the reaction SiH3CH3* → SiH2CH3* + H* on Si-terminated Mo3Si(110) precovered with 3.7 PF3 per nm², 1.35 nm² cell / harmonic transition-state theory on RPBE//rev-vdW-DF2 (remark: the layer rearranges into a higher form than its reference, and a lower one may exist; the saddle has no imaginary mode on a rigid slab) / log10 of the backward rate constant in site⁻¹ s⁻¹ at 300 °C and unit coverages: 10.6
α-cristobalite SiO₂(101) with a single-silanol density of 4.9 nm⁻², band of the O-H stretch of weakly hydrogen-bonded OH bonded to Si (one mode per cell) at the reacting site before the step O-MoCl4* + N2H4 → O-MoCl3(NHNH2)* + HCl (earlier: MoCl5 binds at O-H and loses Cl as HCl), cell covering 1.6 square nanometres / rev-vdW-DF2 (remark: not checked against measurements) / infrared band strength per cell for out-of-plane polarisation: 150 km/mol
crystalline HfF₄ in C2/c, etch reaction HfF4(s) + 3 NH3(g) → HfF(NH2)3(g) + 3 HF(g) / rev-vdW-DF2//r2SCAN+rVV10 (remark: only r2SCAN+rVV10 has a lab check's verdict) / overall reaction energy, normalized per atom removed: 5.52 eV
N(CH₃)₂ adlayer/Al-terminated D0₂₃-ZrAl₃(110), 1.47 nm² of surface per periodic cell / r2SCAN+rVV10//rev-vdW-DF2 (remark: not checked against measurements) / average formation energy ΔE_form per adsorbed species at 4.8 adsorbates/nm², with gaseous CH₄, NH₃ and H₂ as references: 1.13 eV / average formation energy ΔE_form per adsorbed species at 5.4 adsorbates/nm², with gaseous CH₄, NH₃ and H₂ as references: 1.31 eV / average formation energy ΔE_form per adsorbed species at 6.1 adsorbates/nm², with gaseous CH₄, NH₃ and H₂ as references: 1.60 eV
single Co adatom on Ru(0001) with 0.25 ML Pd substituted into the top layer / RPBE (remark: not checked against measurements; the added element's arrangement is assumed) / lowest hopping diffusion barrier: 0.718 eV
rutile (titanium dioxide), Pd_Ti, charge +2, spin 1, about Cs symmetry, nucleus: Pd with 6 O at 1.94 to 1.97 Å, part of the defect, 1.94 Å from the atom with the most spin / r2SCAN on HSE06 geometries (remark: transition-metal guests' couplings missed their lab check; a lower, rearranged state exists; the orbital term is left out, and may be large) / Pd-105 anisotropic hf coupling b (A_parallel = a_iso + 2b): -4.17 MHz
SiClCH₃* fragmentation step giving CH₃* + SiCl* on a CoSi₂(110) slab with an Co/Si mixed termination / r2SCAN+rVV10//rev-vdW-DF2 (remark: the same calculation in rev-vdW-DF2 missed its lab check) / E_TS − E_IS, with the adsorbed reactant as initial state: 0.96 eV
amorphous In-Ga oxide (In:Ga = 3:1), O atom (bonded to 3 In; to 4 In without the defect; 3.25 Å from the defect) at interstitial H (charge +1; as a hydroxyl; nearest metals In at 2.7 Å, In at 2.7 Å, In at 2.8 Å, Ga at 3.1 Å and In at 3.5 Å) / HSE06 on r2SCAN geometries (remark: such values missed their lab check; a learned potential made the glass) / ¹⁷O QCC (C_Q): 4.30 MHz
amorphous In-Ga oxide (In:Ga = 1:1), In atom (bonded to 5 O; to 4 O without the defect; 2.72 Å from the defect) at interstitial H (charge -1; as a hydroxyl; nearest metals Ga at 2.6 Å, In at 2.7 Å, In at 2.9 Å, In at 2.9 Å and Ga at 2.9 Å) / r²SCAN (remark: not checked against measurements; a learned potential made the glass; metals trap two of the electrons, and in HSE06 such forms are almost never as stable as charge +1; without the cell's charged background, about 0.2 eV higher per unit of positive charge; with the core hole its sign may differ) / In 1s binding energy shift in the initial-state approximation, relative to the In mean in the pristine film: 0.09 eV / defect-induced initial-state shift in the In 1s binding energy of the same atom: 0.03 eV
β-Si₃N₄(0001) surface with 6.0 OH and 6.0 NH groups per nm², C atom (in C11H24HfN3; bonded to H, 2 C and Hf; one of 5 alike) of reacted HfCp(NMe2)3 (turned into C11H24HfN3 (with H from the slab, on O)), adsorption density 0.67 nm⁻² / PBEsol ΔSCF on r2SCAN+rVV10 geometries (remark: not checked against measurements; the surface is metastable, as it has a lower form; other products may be lower) / C 1s ΔBE relative to C bound to H, 2 C and Hf in gaseous CpHf[N(CH3)2]3: -0.28 eV
hydroxylated α-Al2O3(0001), with 15.3 bridging OH per nm², C atom (bonded to 3 H and N; one of 4 alike) of intact adsorbed Zr(NEtMe)4, coverage 0.73 per nm² / HSE06 ΔSCF on r2SCAN+rVV10 geometries (remark: not checked against measurements) / C 1s core-level binding-energy shift relative to C bonded to 3 H and N in gaseous Zr(NEtMe)4, averaged over 4 such atoms: -1.07 eV
monoclinic hafnia in P2₁/c, Nb_Hf–La_Hf, charge +1, spin 1/2, about C1 symmetry, nucleus: Hf with 7 O at 2.02 to 2.22 Å, 2.22 Å from the atom with the most spin / DD-PBE0 on HSE06 geometries (remark: the isotropic part lacks core polarization) / isotropic hyperfine coupling constant of ¹⁷⁷Hf: -7.55 MHz / ¹⁷⁷Hf dipolar HFC A_dip (A∥ = A_iso + 2A_dip): -0.35 MHz
a shorted capacitor of polar (Pca21) Hf0.5Zr0.5O2 (111) between Rh(111) electrodes, 6 cation planes thick, ordered alloy, fcc Rh strained to fit the film, abrupt single-domain model, polarization counted from cubic fluorite, with 1/2 O removed and 1/2 F added for each outermost cation at its top interface, polarized toward the top interface / RPBE on r2SCAN+rVV10 geometries (remark: not checked against measurements; includes any change in the interface's reconstruction) / energy change from the stoichiometric interface (relative to O2 and F2 at 0 K, uncorrected): -0.21 eV per O replaced
4H-silicon carbide, Oᵢ–Be_Si, 4H polytype, charge -1, spin 1/2, on the quasi-cubic site of Si, about Cs symmetry, nucleus: C with 4 Si at 1.86 to 1.90 Å, 2.83 Å from the atom with the most spin, mean of 2 alike / HSE06 / isotropic ¹³C hyperfine coupling constant: 17.8 MHz / b(¹³C) (where A∥ = a + 2b): 2.91 MHz / integrated spin magnetization in the atom's Voronoi volume: 0.027 electrons / s contribution to the site's PAW-sphere spin magnetisation: 0.003 electrons / site-projected net spin of p character (PAW sphere): 0.013 electrons
ordered Mg₀.₁₂₅Zn₀.₈₇₅Se in F-43m, Pt_Mg, atomically ordered alloy / r²SCAN (remark: this charge state isn't settled) / d_NN(Pt–Se) at q = +2: 2.45 angstrom / off-center displacement of Pt (charge state +2): 0.05 angstrom / d_NN(Pt–Se) at q = +1: 2.47 angstrom / off-center displacement of Pt (charge state +1): 0.03 angstrom
gas-phase dissociative electron attachment e⁻ + BMe(NMe2)2 → B(NMe2)2⁻ + CH3 / CCSD(T)//ωB97X-D3(BJ) (remark: not checked against measurements) / thermodynamic threshold energy at 0 K: 4.26 eV
Hf(HBr)NBr₃* fragmentation step giving HfNBr₃* + HBr* on a HfN(100) slab with an Hf/N mixed termination / rev-vdW-DF2 (remark: this method missed its lab check; freeing the products takes more than this barrier; only an estimate, as no saddle converged; a reactant or product has no intact minimum) / E_TS − E_IS, with the adsorbed reactant as initial state: 0.22 eV
In-Zn-O in the amorphous phase (In:Zn at. ratio 2:1), O atom (bonded to 4 Zn; 3.41 Å from the defect) at an O vacancy (charge 0; the missing O was bonded to 1 In and 3 Zn; nearest metals Zn at 1.9 Å, In at 2.2 Å, Zn at 2.3 Å, Zn at 2.3 Å and In at 3.3 Å) / r²SCAN (remark: such values missed their lab check; a learned potential made the glass; includes a lasting rearrangement of the glass) / ¹⁷O QCC (C_Q): -2.26 MHz / η_Q: 0.68
perovskite-type SrZrO₃ in which sodium replaces 1 of the strontium atoms and fluorine replaces 1 of the oxygen atoms in 8 formula units, lowest-energy config. found, stress = 0, SG Pm, pseudocubic a ≤ b ≤ c, single domain, 0 K, const. strain / PBEsol (remark: the same calculation in r2SCAN+rVV10 missed its lab check; the cell is polar, so this may be a frozen ferroelectric's response; its force constants are noisier than usual) / lowest eigenvalue of ε(0): 31.9 / middle eigenvalue of the static dielectric tensor: 35.7 / largest principal zero-frequency dielectric constant: 38.7
gas-phase dissociative electron attachment e⁻ + SiEt(NMe2)2 → SiEt(NMe2) + NMe2⁻ / CCSD(T)//ωB97X-D3(BJ) (remark: not checked against measurements) / thermodynamic threshold energy at 0 K: 1.75 eV
O_i in the interfacial region of HfSiO₄ on Si(001), 0.5 Å from interface 2 into the Si, lower (001) Si face in contact with HfSiO₄, 3×Si bonds for Q = +2, 2×Si bonds for Q = -2 / HSE06 (remark: one site in one model; a metastable level; its rebonding leaves an atom further out short of a bond; this method missed its lab check) / -1/-2 trap level above the silicon valence band edge: 0.96 eV / (-1/-2) charge transition level below the CBM of Si: 0.16 eV / (-1/-2) charge transition level above the a-HfSiO₄ VBM: 4.30 eV / depth of the (-1/-2) defect level below the conduction band edge of amorphous HfSiO₄: 1.60 eV
Si dangling bond (backed by two C and one N) with added NH2 near the interface of nitrided SiO2 on 4H-SiC(11-20), distance 0.7 Å from interface 1 into 4H-SiC / HSE06 (remark: one site in one model; the site was built around H, so may be tight; a lower structure may be missing; its depth differs with its charge; not checked against measurements) / passivation reaction energy (negative if exothermic) exchanging atoms with N2 molecules and H2 molecules (Fermi level at mid-gap of 4H-SiC): -2.99 eV / NH₃-based passivation reaction energy with 1/2 H₂ by-product (negative if exothermic), Fermi energy at mid-gap of 4H-SiC: -1.87 eV
CoCp(CO)2 adsorbed on bare GaAs(110), not dissociated, surface concentration 0.74E14 cm-2 / r2SCAN+rVV10 / surface deformation energy: 0.36 eV / E(adsorbate in adsorbed geometry) − E(relaxed free adsorbate): 0.17 eV / interaction energy of the deformed adsorbate and surface: -1.30 eV / dispersion component of the adsorption energy from the nonlocal correlation functional: -0.47 eV
Si₃₀C₁₀O₅₅H₃₀ model of organosilicate glass (SiCOH) with a methyl-to-silicon ratio of 1:3, reaction Si-O + HBr → Si-Br + H-O of one molecule with one Si-O bond, post-reaction structure for one scissile bond (1.62 Å, chosen for a low TS), attacked Si center bound to 4 O, leaving-group O to 2 Si at 122° to the scissile bond / r2SCAN+rVV10 (remark: the glass is a bond-switching model; the attacked bond doesn't fully break) / QTAIM charge of the attacked Si center: 3.13 e / AIM charge on the departing oxygen atom: -1.48 e / Bader charge q of the Br from the incoming molecule: -0.67 e / QTAIM charge of the transferred H atom: 0.65 e